Calculated properties

| Crystal | Space group | Case | Functional | Calculated smallest direct gap [eV] |
|---|---|---|---|---|
| Sn2Pb3Se5(010) surface | Immm | 9.1 Å thin film | r2SCAN | 0.820 |